{"compound": "monoclinic HfO2(001) on amorphous SiO2", "system": "Hf atom (bonded to 6 O at 2.04 to 2.29 Å; 2.2 Å from the defect's centre; 1.4 Å into the monoclinic HfO2 from the interface) at an O vacancy (charge +1; spin moment 1 μB; 1.5 Å into the monoclinic HfO2 from the interface) in a stack", "method": "PBEsol ΔSCF on HSE06 geometries", "remark": "atoms' shifts narrowly missed their lab check; one small model of the interface; the frozen core made Hf's shifts 21% too large in test molecules", "Hf 4f ΔBE, initial-state part (ref. mean line inside defect-free m-HfO₂) [eV]": 1.17, "Hf 4f core-level shift due to final-state effects, taking as reference the mean line inside the defect-free monoclinic HfO₂ layer [eV]": -0.34}